Calculated properties

Within r²SCAN+rVV10, LiGdBi [Pnma] is found to have a largest local moment of 7.48 μB, a J_s of 1.26 T, a magnitude of the spin polarisation of the Fermi-level density of states of 93 % and a lowest energy among non-FM spin configurations, referenced to FM of 52 meV per magnetic atom. Within r²SCAN+U, CoSiAs2O6 [Ima2] (remark: the magnetic order is undecided) is found to have a largest local moment of 2.50 μB, a J_s of 0.22 T and a lowest energy among non-FM spin configurations, referenced to FM of 0.0 meV per magnetic atom. Y3Co5 [Cmcm] was studied in DFT (PBE), where its largest local moment equals 1.39 μB, its J_s equals 0.00 T, its magnitude of the spin polarisation of the Fermi-level density of states equals 0.0 % and its lowest energy among non-FM spin configurations, referenced to FM equals -5 meV per magnetic atom. Ag2Ni5O12 [P-1] was studied in DFT (r2SCAN), where its largest local moment equals 0.27 μB, its J_s equals 0.11 T, its magnitude of the spin polarisation of the Fermi-level density of states equals 96 % and its lowest energy among non-FM spin configurations, referenced to FM equals 15 meV per magnetic atom. Cs2NiFeO4 [I-4] was studied in r²SCAN+U, where its largest local moment equals 3.61 μB, its J_s equals 0.16 T and its lowest energy among non-FM spin configurations, referenced to FM equals -423.3 meV per magnetic atom. Gd2Al3Si [R-3m] was studied in DFT (r2SCAN), where its largest local moment equals 7.31 μB, its J_s equals 0.00 T, its magnitude of the spin polarisation of the Fermi-level density of states equals 0.0 % and its lowest energy among non-FM spin configurations, referenced to FM equals -16 meV per magnetic atom. Within r²SCAN+U, Cs3V7O16 [R3m] is found to have a largest local moment of 1.26 μB, a J_s of 0.14 T and a lowest energy among non-FM spin configurations, referenced to FM of 8 meV per magnetic atom. CoZn6P4 [P-43m] was studied in DFT (r2SCAN), where its largest local moment equals 1.48 μB, its J_s equals 0.00 T, its magnitude of the spin polarisation of the Fermi-level density of states equals 0.0 % and its lowest energy among non-FM spin configurations, referenced to FM equals -23 meV per magnetic atom. In the lab, BiMnO3 (monoclinic perovskite, C2) shows an ordered moment of 3.2 μB (for Mn, 20 K, neutron powder diffraction). In the lab, BiMnO3 (perovskite) shows a saturation moment per atom of 0.72 μB. Within DFT (r2SCAN), BiMnO3 [R3c] is found to have a largest local moment of 3.42 μB, a J_s of 0.76 T, a magnitude of the spin polarisation of the Fermi-level density of states of 100 % and a lowest energy among non-FM spin configurations, referenced to FM of 58 meV per magnetic atom. CuMnTe2 [Pna21] was studied in DFT (r2SCAN), where its largest local moment equals 4.20 μB, its J_s equals 0.42 T, its magnitude of the spin polarisation of the Fermi-level density of states equals 100 % and its lowest energy among non-FM spin configurations, referenced to FM equals 57.4 meV per magnetic atom. CrSCl [P-31m] was studied in r²SCAN+rVV10, where its largest local moment equals 2.64 μB, its J_s equals 0.00 T and its lowest energy among non-FM spin configurations, referenced to FM equals -75.7 meV per magnetic atom. MgFe2F6 [P1] was studied in r²SCAN+U, where its largest local moment equals 3.48 μB, its J_s equals 0.44 T and its lowest energy among non-FM spin configurations, referenced to FM equals -8.5 meV per magnetic atom.